First-principles data

| Crystal | System | Theory | Remark | Result |
|---|---|---|---|---|
| amorphous Al2O3 with 7.2 OH per nm² | reaction Mo(MeCp)(CO)2(NO) → Mo(MeCp)(CO)(NO)* + CO (Mo(MeCp)(CO)2(NO) = dicarbonyl(methylcyclopentadienyl)(nitrosyl)molybdenum) at a full inhibitor layer of aniline (bound by aniline + OH* → C6H6N* + H2O; 4.5 per nm²), less one molecule per cell,, 1.11 nm² cell, gas at 10 Pa | transition-state theory on ωB97M-V//r²SCAN+rVV10 | not checked against measurements; a higher saddle may lie on the way; from a constrained structure, not a true saddle; one patch of a glass that a learned potential made; the constraint may raise the top; the slab has a lower form; the true top may be higher; with estimated vibrations | lg(k/s⁻¹) for the reaction starting from the adsorbed state, 250 °C -18.1 |
| adlayer of Cp on Si-terminated HfSi(210) (axes b < c < a) | surface cell area 2.14 nm² | RPBE//rev-vdW-DF2 | not checked against measurements | adsorbate formation energy averaged over the layer, 0.5 nm⁻², with chemical potentials set by CH4(g) and H2(g) 5.88 eV; adsorbate formation energy averaged over the layer, 0.9 nm⁻², with chemical potentials set by CH4(g) and H2(g) 5.88 eV; adsorbate formation energy averaged over the layer, 1.4 nm⁻², with chemical potentials set by CH4(g) and H2(g) 5.92 eV; adsorbate formation energy averaged over the layer, 1.9 nm⁻², with chemical potentials set by CH4(g) and H2(g) 5.94 eV; adsorbate formation energy averaged over the layer, 2.3 nm⁻², with chemical potentials set by CH4(g) and H2(g) 6.11 eV; adsorbate formation energy averaged over the layer, 2.8 nm⁻², with chemical potentials set by CH4(g) and H2(g) 6.23 eV |
| Si-doped rutile TiO2 (1 Si replacing Ti in 8 formula units) | (110) epi layer, fully strained to IrO2, sp. gr. Cm, ideal rutile cell setting, a ≤ b | DFT (LDA) | not checked against measurements; for one orientation of the dopants; undoped rutile TiO2 comes out much too soft; includes local shifts around the defects | average polar displacement of Ti along a 0.022 Å; site-averaged Ti polar displacement δ_b 0.022 Å; average polar displacement of Ti along c 0.221 Å |
| amorphous InGaZnO4 surface with OH at an areal density of 6.9 nm⁻² | surface Ga atom (bonded to 4 O, and to N of the adsorbate; 2.3 Å below the adsorbate-free surface's top heavy atom) beside intact adsorbed HNMe2, surface coverage 0.86 nm⁻² | r²SCAN ΔSCF on r²SCAN+rVV10 geometries | its lab check passed, but had no case like this; one small patch, and a learned potential made the glass; the surface is metastable, as it has a lower form; its calibration, in a metal, may not carry over | Ga 2p3/2 core-level binding energy (CLBE, from the surface's pre-adsorption vacuum level, aligned to one measured peak) 1122.17 eV |